formula	space group	case	method	remark	ΔE_sub [eV]
TiPN3	Amm2	C substituting for N (next to 1 P), 1 in 18	GGA-PBE	-	3.38
2H-silicon carbide	P6_3mc	In on the Si site, -0.75% (0001) epitaxial strain, dopant fraction 1/18	MACE-MPA-0+D3(BJ) (machine-learned potential)	-	3.60
W2Mo2SeTe7	Pm	Bi on the Te site (site 5 of 7), on 1 of 14 sublattice sites	rVV10	-	0.97
Ti2AlN	P63/mmc	C substituting for N, 1 in 8	GGA-PBE	doubtful: it includes the strain energy of another functional's geometry	1.75
GeSi2C2Sn	P3m1	Sb on the Ge site, on 1 of 9 sublattice sites	GGA-PBE	-	1.52
Al4PAs2Sb	R3m	Si on the Sb site, on 1 of 4 sublattice sites	GGA-PBEsol	-	0.52
YRu2Si2	I4/mmm	Ca on the Y site, on 1 of 5 sublattice sites	GGA-PBEsol	-	1.13
SnSi2Ge3	Pmn2_1	Al on the Si site (site 1 of 2), on 1 of 8 sublattice sites	PET-OMat-S (machine-learned potential)	-	0.03
SiGe	R-3m	P on the Ge site, in-plane biaxial strain of -1%, (0001) orientation (pseudocubic {111}), 1-in-14 substitution	GGA-PBEsol	-	0.21
1T-tin diselenide	-	I on the Se site, on 1 of 18 sublattice sites	r²SCAN	doubtful: it includes the strain energy of another functional's geometry	0.21
TiNiSi2	Pmmm	vanadium on the Ti site, on 1 of 8 sublattice sites	GGA-PBEsol	-	0.68
trititanium aluminide	P6_3/mmc	Hf on the Ti site, -2.25% (0001) epitaxial strain, dopant fraction 1/18	LDA	doubtful: it includes the strain energy of another functional's geometry	0.28
SnPt2Se6	P-3m1	Sb on the Se site (site 1 of 3), on 1 of 24 sublattice sites	r²SCAN+D3(BJ)	-	0.32
Sc2Ge2Te5	P-3m1	P substituting for Te (next to 3 Sc), 1 in 20	rev-vdW-DF2	-	1.43
HfZrVN3	P3m1	Ti on the Zr site, on 1 of 4 sublattice sites	PET-OMat-S (machine-learned potential)	-	0.15
InGaAl2N4	P-42m	Sn on the In site, on 1 of 4 sublattice sites	r²SCAN	doubtful: it includes the strain energy of another functional's geometry	1.73